Sr₃PtBi₃ in C2/m | r2SCAN+rVV10 | platinum electric field gradient (Vzz): 13.8 ×10²¹ V/m² | electric field gradient asymmetry η at the platinum nucleus: 0.19
Y₂Sc₆Zr in P6/mmm | DFT (r2SCAN) | yttrium electric field gradient (Vzz): 6.90 ×10²¹ V/m² | electric field gradient asymmetry η at the yttrium nucleus: 0.48 | scandium electric field gradient (Vzz): 2.06 ×10²¹ V/m² | electric field gradient asymmetry η at the scandium nucleus: 0.24 | magnitude of e²qQ/h at the Sc site: 10.9 MHz | highest Sc NQR frequency: 2.33 MHz
Ba₂RhIrN₂ in Pmmm | DFT (r2SCAN) | iridium electric field gradient (Vzz): -57.6 ×10²¹ V/m² | electric field gradient asymmetry η at the iridium nucleus: 0.09 | magnitude of e²qQ/h at the Ir site: 1136 MHz | highest Ir NQR frequency: 569 MHz
NbNiRhPt in I4̄m2 | DFT (r2SCAN) | platinum electric field gradient (Vzz): 7.59 ×10²¹ V/m² | electric field gradient asymmetry η at the platinum nucleus: 0.00
AuRhF₆ in C2/m | r2SCAN+rVV10 | gold electric field gradient (Vzz): 37.1 ×10²¹ V/m² | electric field gradient asymmetry η at the gold nucleus: 0.87 | magnitude of e²qQ/h at the Au site: 490 MHz | highest Au NQR frequency: 274 MHz
Mg₃Ni₂Ir₃B in P6̄2m | DFT (r2SCAN) | iridium electric field gradient (Vzz): 7.60 ×10²¹ V/m² | electric field gradient asymmetry η at the iridium nucleus: 0.90 | magnitude of e²qQ/h at the Ir site: 150 MHz | highest Ir NQR frequency: 84.6 MHz
LaPtAuSi₂ in P4/nmm | DFT (r2SCAN) | platinum electric field gradient (Vzz): -2.51 ×10²¹ V/m² | electric field gradient asymmetry η at the platinum nucleus: 0.00
YRhIrB₂ in I4̄m2 | DFT (r2SCAN) | iridium electric field gradient (Vzz): 20.5 ×10²¹ V/m² | electric field gradient asymmetry η at the iridium nucleus: 0.00
Sc₃IrCu₂Al₃ in P6̄2m | DFT (r2SCAN) | iridium electric field gradient (Vzz): -17.8 ×10²¹ V/m² | electric field gradient asymmetry η at the iridium nucleus: 0.00
NaAuTe₂ in P2₁/c | r2SCAN+rVV10 | gold electric field gradient (Vzz): 25.5 ×10²¹ V/m² | electric field gradient asymmetry η at the gold nucleus: 0.17
ScAuAl₂ in Cmcm | DFT (r2SCAN) | gold electric field gradient (Vzz): 23.9 ×10²¹ V/m² | electric field gradient asymmetry η at the gold nucleus: 0.18
NaSn3SbTe5 in R3m | r2SCAN+rVV10 | antimony electric field gradient (Vzz): 0.091 ×10²¹ V/m² | electric field gradient asymmetry η at the antimony nucleus: 0.00
defect chalcopyrite mercury thiogallate | DFT (r2SCAN) | mercury electric field gradient (Vzz): 8.28 ×10²¹ V/m² | electric field gradient asymmetry η at the mercury nucleus: 0.00 | magnitude of e²qQ/h at the Hg site: 77.5 MHz | highest Hg NQR frequency: 38.7 MHz
Sr₃Pt₂Cu₄ in C2/m | DFT (r2SCAN) | platinum electric field gradient (Vzz): 16.2 ×10²¹ V/m² | electric field gradient asymmetry η at the platinum nucleus: 0.02
Ac₂IrHg in R3̄m | DFT (r2SCAN) | mercury electric field gradient (Vzz): -7.27 ×10²¹ V/m² | electric field gradient asymmetry η at the mercury nucleus: 0.00 | magnitude of e²qQ/h at the Hg site: 68.0 MHz | highest Hg NQR frequency: 34.0 MHz
Ca2MgIr2Al in Ibam | DFT (r2SCAN) | iridium electric field gradient (Vzz): 2.78 ×10²¹ V/m² | electric field gradient asymmetry η at the iridium nucleus: 0.65 | magnitude of e²qQ/h at the Ir site: 54.9 MHz | highest Ir NQR frequency: 29.4 MHz